According to DFT (r2SCAN), GaAl4As3Bi2 (R3m, No. 160) (keeping the GaAl4As3Sb2 lattice) has a mean NN distance of 2.487 angstrom and an avg. NN distance at the Bi site (4 neighbors) of 2.640 angstrom.
According to DFT (r2SCAN), CaMgZn2Al2 (P-3m1, No. 164) (keeping the BaMgZn2Al2 lattice) has a mean NN distance of 2.803 angstrom and an avg. NN distance at the Ca site (14 neighbors) of 3.547 angstrom.
According to DFT (r2SCAN), ordered Mg0.25Zn0.75Se0.5Te0.5 (P3m1, No. 156) (keeping the CdZn3Se2Te2 lattice) has a mean NN distance of 2.559 angstrom and an avg. NN distance at the Mg site (4 neighbors) of 2.685 angstrom.
At the DFT (r2SCAN) level, MoO3 (P63) (+2.4% biaxial strain in the (10-10) plane, other dimensions held) shows a mean NN distance of 1.755 angstrom, a shortest center-to-vertex distance in the Mo coordination polyhedron of 1.753 angstrom and a longest Mo–neighbour distance in the first coordination sphere of 1.758 angstrom.
According to DFT (PBEsol), La3ZnCd2 (P4/mmm, No. 123) (keeping the La3ZnIn2 lattice) has a mean NN distance of 3.282 angstrom and an avg. NN distance at the Cd site (14 neighbors) of 3.578 angstrom.
According to r2SCAN+D3(BJ), beta-InSe (P6_3/mmc, No. 194) (under uniaxial strain of +1% in the [11-20] direction, other dimensions fixed) has a mean NN distance of 2.646 angstrom, a shortest center-to-vertex distance in the Se coordination polyhedron of 2.646 angstrom and a longest Se–neighbour distance in the first coordination sphere of 2.650 angstrom.
According to DFT (r2SCAN), ScGa3Al2 (P-3m1, No. 164) (keeping the YGa3Al2 lattice) has a mean NN distance of 2.742 angstrom and an avg. NN distance at the Sc site (14 neighbors) of 3.122 angstrom.
According to DFT (r2SCAN), ordered Ga0.75Al0.25As0.25Sb0.75 (P3m1, No. 156) (under uniaxial strain of -3% in the [11-20] direction, other dimensions fixed) has a mean NN distance of 2.555 angstrom, a shortest center-to-vertex distance in the As coordination polyhedron of 2.460 angstrom and a longest As–neighbour distance in the first coordination sphere of 2.553 angstrom.
At the r2SCAN+D3(BJ) level, Bi3AsSe6 (R3m, No. 160) ((0001)-plane biaxial strain: +2%, cell clamped out of plane) shows a mean NN distance of 2.853 angstrom, a shortest center-to-vertex distance in the As coordination polyhedron of 2.713 angstrom and a longest As–neighbour distance in the first coordination sphere of 2.899 angstrom.
According to DFT (PBEsol), Mg3Ca (Fm-3m) (on the lattice of Mg3La) has a mean NN distance of 3.215 angstrom and an avg. NN distance at the Ca site (8 neighbors) of 3.215 angstrom.
At the DFT (r2SCAN) level, LuScAs2O8 (I-4m2, No. 119) ([001], [100] shear strain component = +1.5%) shows a mean NN distance of 1.770 angstrom.
At the DFT (r2SCAN) level, MgZn4SeTe4 (Imm2) (on the lattice of CdZn4SeTe4) shows a mean NN distance of 2.597 angstrom and an avg. NN distance at the Mg site (4 neighbors) of 2.701 angstrom.
According to DFT (r2SCAN), ordered Hg0.2Cd0.8Se0.4Te0.6 (R3m, No. 160) (keeping the HgZn4Se2Te3 lattice) has a mean NN distance of 2.602 angstrom and an avg. NN distance at the Cd site (4 neighbors) of 2.613 angstrom.
At the DFT (r2SCAN) level, C15 NbCr2 (under uniaxial strain of +1.6% in the [001] direction, other dimensions fixed) shows a mean NN distance of 2.587 angstrom, a shortest center-to-vertex distance in the Nb coordination polyhedron of 2.871 angstrom and a longest Nb–neighbour distance in the first coordination sphere of 3.010 angstrom.
At the hybrid DFT (HSE06) level, Mg3Cd2Se5 (I-4m2) (on the lattice of Mg3Hg2Se5) shows a mean NN distance of 2.609 angstrom and an avg. NN distance at the Cd site (4 neighbors) of 2.658 angstrom.
At the DFT (PBEsol) level, Pt3Cu2Ge (Cmmm, No. 65) (keeping the Ni3Cu2Ge lattice) shows a mean NN distance of 2.449 angstrom and an avg. NN distance at the Pt site (12 neighbors) of 2.508 angstrom.
At the DFT (r2SCAN) level, MoCu2Al (P2/m, No. 10) (keeping the TiCu2Al lattice) shows a mean NN distance of 2.607 angstrom and an avg. NN distance at the Mo site (12 neighbors) of 2.705 angstrom.
According to DFT (PBEsol), AgPt2Si (C2/m, No. 12) (keeping the RhPt2Si lattice) has a mean NN distance of 2.393 angstrom and an avg. NN distance at the Ag site (2 neighbors) of 2.524 angstrom.
According to DFT (r2SCAN), La2Sc2Sn2N (I4/mmm, No. 139) (keeping the La2Sc2Ge2N lattice) has a mean NN distance of 2.567 angstrom and an avg. NN distance at the Sn site (9 neighbors) of 3.112 angstrom.
At the DFT (r2SCAN) level, ordered Ba0.5Ca0.5InAs0.5P0.5 (C2/m, No. 12) (keeping the BaCaAg2AsP lattice) shows a mean NN distance of 2.806 angstrom and an avg. NN distance at the In site (3 neighbors) of 2.753 angstrom.
According to DFT (r2SCAN), cubic SrTiO3 ([110], [001] shear strain component = +1.12%) has a mean NN distance of 2.113 angstrom, a shortest center-to-vertex distance in the Ti coordination polyhedron of 1.954 angstrom and a longest Ti–neighbour distance in the first coordination sphere of 1.954 angstrom.
At the DFT (r2SCAN) level, Li2MgI4 (Cmmm, No. 65) (keeping the Li2CdI4 lattice) shows a mean NN distance of 2.969 angstrom and an avg. NN distance at the Mg site (6 neighbors) of 2.950 angstrom.
According to r2SCAN+D3(BJ), GeTe2 (P2_1/c, No. 14) (keeping the SiTe2 lattice) has a mean NN distance of 2.590 angstrom and an avg. NN distance at the Ge site (4 neighbors) of 2.596 angstrom.
At the DFT (PBEsol) level, BaRhGa (P4/nmm, No. 129) (keeping the SrRhGa lattice) shows a mean NN distance of 2.728 angstrom and an avg. NN distance at the Ba site (9 neighbors) of 3.279 angstrom.